Simulation summary

[r2SCAN+rVV10] Pd2Sr3As3 (Cmcm), (110) surface plane, 8.1 Å film: DOS within ~0.2 eV of EF = 0.561 states/eV per atom
[HSE12s] AlAg5La6, (010) slab, about 8 Å thick ({110} on the underlying cubic axes), with Mg for the outermost Ag (remark: doubtful): DOS within ~0.2 eV of EF = 1.006 states/eV per atom
[HSE06] PdAu2Zn6 (C2/m), (100) surface, 4.2 Å film: DOS within ~0.2 eV of EF = 0.326 states/eV per atom
[r2SCAN] AuTiZr2 (P4/mmm): DOS within ~0.2 eV of EF = 0.840 states/eV per atom, ⟨vF⟩ = 2.578 10⁵ m/s
[SG4] Pt2PdSb2 (R-3m): DOS within ~0.2 eV of EF = 0.370 states/eV per atom
[vdW-DF] WSeTe (C2/m), freestanding sheet, 4 layers: DOS within ~0.2 eV of EF = 0.258 states/eV per atom
[HSE06] AgRhSr4, (010) slab, about 14 Å thick (on the ordered crystal's own axes), with Ca for the outermost Sr: DOS within ~0.2 eV of EF = 0.549 states/eV per atom
[SCAN+rVV10] Ag3Zn3Al2 (C2/m), (010) surface, 11.4 Å film: DOS within ~0.2 eV of EF = 0.320 states/eV per atom
[WC] Ca2Pd6Sn (P-3m1), (0001) surface, 11.9 Å film: DOS within ~0.2 eV of EF = 0.307 states/eV per atom
[HSE06] GaPdO2 (R-3m), (11-20) surface plane, 4.4 Å film: DOS within ~0.2 eV of EF = 0.268 states/eV per atom
[r2SCAN-L] SnHfSe2Te2 (C2/m), (100) surface plane, 12.4 Å film: DOS within ~0.2 eV of EF = 0.263 states/eV per atom
[HSE06] RhCa2N2 (I4/mmm): DOS within ~0.2 eV of EF = 0.516 states/eV per atom
[HSE06] Hf2Co4Ga3 (C2/m), (010) surface, 4.3 Å film: DOS within ~0.2 eV of EF = 0.213 states/eV per atom, spin polarization ratio near the Fermi energy = 75.81 %, highest spin magnetic moment among all atomic sites = 1.596 μB
[MS-PBEl] B19′ PdTi, (010) surface plane, 11.3 Å film: DOS within ~0.2 eV of EF = 1.204 states/eV per atom
[TASK] AgRu5Y6 (Immm), (001) surface plane, 21.5 Å film: DOS within ~0.2 eV of EF = 0.580 states/eV per atom
[PBEsol] Zn2NiRh (Fm-3m), (110) surface plane, 4.1 Å film: DOS within ~0.2 eV of EF = 1.176 states/eV per atom
[vdW-DF2] Co2PdNi (P-6m2), (11-20) surface, 7.7 Å film: DOS within ~0.2 eV of EF = 1.139 states/eV per atom, spin polarization ratio near the Fermi energy = -80.24 %, highest spin magnetic moment among all atomic sites = 1.936 μB
[MVS] 1T-NbTe2, freestanding sheet, 2 layers: DOS within ~0.2 eV of EF = 0.604 states/eV per atom
[r2SCAN] ZrYGe (I4/mmm), (100) surface plane, 8.2 Å film: DOS within ~0.2 eV of EF = 1.177 states/eV per atom
[HISS] FeTa5 (P4/mmm), (110) surface plane, 9.0 Å film: DOS within ~0.2 eV of EF = 0.591 states/eV per atom, spin polarization ratio near the Fermi energy = 1.50 %, highest spin magnetic moment among all atomic sites = 2.589 μB
[r2SCAN+SOC] Ir2TaTi (P4/mmm): DOS within ~0.2 eV of EF = 0.468 states/eV per atom, ⟨vF⟩ = 4.484 10⁵ m/s
[PBEsol] IrV5 (Cmmm), (010) surface plane, 6.2 Å film: DOS within ~0.2 eV of EF = 1.449 states/eV per atom
[LDA] Bi2HgSn2 (P-1), (100) surface plane, 13.2 Å film: DOS within ~0.2 eV of EF = 0.476 states/eV per atom
[PBEsol] ZnAgYLa (F-43m), (110) surface plane, 10.3 Å film: DOS within ~0.2 eV of EF = 1.007 states/eV per atom
[r2SCAN] CaLaZn (I4mm): DOS within ~0.2 eV of EF = 0.844 states/eV per atom, ⟨vF⟩ = 2.890 10⁵ m/s
[r2SCAN] InZnPd4Sc2 (R-3m), (10-10) surface plane, 5.2 Å film: DOS within ~0.2 eV of EF = 0.452 states/eV per atom
[r2SCAN] Fe2KSe3 (Cmcm), (110) surface plane, 6.9 Å film: DOS within ~0.2 eV of EF = 0.484 states/eV per atom, spin polarization ratio near the Fermi energy = 90.22 %, highest spin magnetic moment among all atomic sites = 2.324 μB
[r2SCAN] SnPd6Mg5 (P2/m), (001) surface plane, 6.6 Å film: DOS within ~0.2 eV of EF = 0.443 states/eV per atom
[PBEsol] Ir5Mo4V (P4/mmm), (110) surface plane, 3.9 Å film: DOS within ~0.2 eV of EF = 1.084 states/eV per atom
[r2SCAN] Ce2O2S (P-3m1): DOS within ~0.2 eV of EF = 2.296 states/eV per atom, spin polarization ratio near the Fermi energy = 95.77 %, highest spin magnetic moment among all atomic sites = 0.795 μB
[HSE06] AuSn (Pm-3m), (110) surface plane, 9.9 Å film: DOS within ~0.2 eV of EF = 0.332 states/eV per atom
[PBEsol] Ti2CrAg (P4/mmm): DOS within ~0.2 eV of EF = 0.919 states/eV per atom, ⟨vF⟩ = 3.089 10⁵ m/s